Calculated properties

[DFT-r2SCAN] 4H-SiC, (B_C–Cl_C) defect complex, 4H, q = +2, C site with 4 Si at 1.88–1.90 Å and C site with 4 Si at 1.89 Å (remark: such values missed their lab check): initial-state C 1s core-level binding-energy shift relative to the perfect crystal, averaged over 2 atoms 3.5 Å from the defect center = 1.08 eV, initial-state C 1s core-level shift ΔEB with respect to the perfect crystal for the atom at 3.9 Å from the defect centre = 1.02 eV, C 1s BE(defective) − BE(pristine), initial state only, 2-atom mean for the lower-valued of 2 kinds of site at 4.1 Å from the defect centre = 0.38 eV, mean C 1s BE shift vs. defect-free bulk in the initial-state approximation (2 atoms 4.1 Å from the defect centre, higher-valued of 2 groups at this distance) = 1.07 eV, initial-state C 1s core-level binding-energy shift relative to the perfect crystal, averaged over 2 atoms 4.5 Å from the defect center = 1.00 eV